According to DFT-LDA, Fe3V (I4/mmm, tetragonal) (remark: doubtful) has a net moment of 1.3 μB per atom.

According to vdW-DF-C09, RhNi5MnTa (Pmmm, orthorhombic) (-0.8% uniaxial strain along [010]) has a net moment of 0.5 μB per atom.

According to HISS, CuZn2Gd2 (C2/m, monoclinic) has a net moment of 3.1 μB per atom.

According to MVS, chromium mononitride (I4/mmm, tetragonal) has a net moment of 0.0 μB per atom.

At the GGA-PBEsol level, Cu3FeC6N6 (P-31m, trigonal) shows a net moment of 0.1 μB per atom.

At the BLYP level, Pd5Co (Cmmm, orthorhombic) (at 2.5 GPa) shows a net moment of 0.6 μB per atom.

At the DD-r2SCANH level, MnScCsBr6 (P312, trigonal) shows a net moment of 0.6 μB per atom.

According to r²SCAN, Fe2LaMgSb2 (P-3m1, trigonal) has a net moment of 0.8 μB per atom.

At the HSE level, Rh4VTi3 (I4/mmm, tetragonal) shows a net moment of 0.3 μB per atom.

At the DFT-LDA level, β1-potassium hexafluorouranate(IV) shows a net moment of 0.2 μB per atom.

According to r2SCAN+SOC, Cu5Co (C2/m, monoclinic) (on the lattice of CoNi5) has a net moment of 0.3 μB per atom.

At the r²SCAN level, hexagonal close-packed nickel (+1.5% shear strain between [0001] and [1-100]) shows a net moment of 0.7 μB per atom. Measurements on unstrained Ni (Fm-3m) find a saturation moment per atom of 0.606 μB (extrapolated to 0 K).

At the WC level, CdMn2Ti (P4/mmm, tetragonal) (remark: doubtful) shows a net moment of 1.0 μB per atom.

At the DFT-LDA level, VMgO3 (Cmcm, orthorhombic) (+2.4% biaxial strain in the (100) plane) shows a net moment of 0.2 μB per atom.

According to GGA-PBEsol, Cd2SnFe3 (P4/mmm, tetragonal) (on the lattice of Fe3GaCd2) has a net moment of 1.1 μB per atom.

According to MVS, VHfSe3Te (Pm, monoclinic) (spins alternating (001) planes) has a net moment of 0.0 μB per atom.

At the DFT-LDA level, Ga4Mn (Im-3m, cubic) (+4.5% shear strain between [110] and [001]) (remark: not the ground state) shows a net moment of 0.1 μB per atom.

According to HSE, MgVF6 (P4/mmm) (P4/mmm order with 33% unlike pairs) has a net moment of 0.1 μB per atom.

According to DFT-LDA, Pt7Co2 (P-31m, trigonal) has a net moment of 0.6 μB per atom.

According to HSE, manganese(II) hexafluorotitanate (P-1, triclinic) has a net moment of 0.0 μB per atom.

At the HSE level, MnNiSn (Cmcm) shows a net moment of 1.4 μB per atom.

According to MVS, PuNaCO5 (P6_3/mmc, hexagonal) has a net moment of 0.4 μB per atom.

At the DFT-LDA level, PtRuCa2O6 (C2/m, monoclinic) shows a net moment of 0.1 μB per atom.

According to DFT-LDA, Pd5Pt2Fe7 (P4/mmm, tetragonal) (on the lattice of Fe7Pt2Ni5) has a net moment of 1.5 μB per atom.